hybrid DFT (HSE06) run on a C dangling bond (backed by three Si) near the interface of Al2O3 on 4H-SiC(0001), 1.0 Å into the 4H-SiC from interface 2, the C face, (000-1), of 4H-SiC against Al2O3, total charge +1, reaction: among the atoms of C-H + H in a bond of the channel, a step that breaks C-Si, C-H and Si-H and forms C-H, C-Si and O-Al (remark: one path at one site in one model; this method missed its lab check) finished: energy of the initial state relative to the neutral dangling bond alone, H2 in the gas and a hole at the valence edge of 4H-SiC = -2.11 eV, energy of the final state relative to the neutral dangling bond alone, H2 in the gas and a hole at the valence edge of 4H-SiC = -1.66 eV
hybrid DFT (HSE06) run on a C dangling bond (backed by three C, a C on a Si site of the top layer) near the interface of SiO2 on the polar faces of 4H-SiC (model 4), 0.9 Å into the 4H-SiC from interface 1, the Si face, (0001), of 4H-SiC against SiO2, total charge +1, reaction: C-H + H in a bond of the channel → bare C + H2 (remark: one path at one site in one model; the bonds that change differ from those named; the reactants have a lower arrangement; this method missed its lab check) finished: energy of the initial state relative to the neutral dangling bond alone, H2 in the gas and a hole at the valence edge of 4H-SiC = -2.22 eV